Calculated properties

| Compound | Symmetry | Method | net magnetization [Bohr magnetons per atom] |
|---|---|---|---|
| VMo2Te4Se2 | P3m1, No. 156 | r2SCAN+rVV10 | 0.12 |
| RhPd2 | I4/mmm, No. 139 | r2SCAN | 0.75 |
| CeCuOSe | P4/nmm | r2SCAN | 0.25 |
| SrNi2V2O8·2H2O | C2/m, No. 12 | r2SCAN+U | 0.00 |
| FeZn | I4/mmm | r2SCAN | 1.25 |
| SrSc5In3 | P63/mcm, No. 193 | r2SCAN | 0.20 |
| Sc2CoRu3 | R-3m | r2SCAN | 0.15 |
| V3Te2 | I4/mmm, No. 139 | r2SCAN+rVV10 | 0.17 |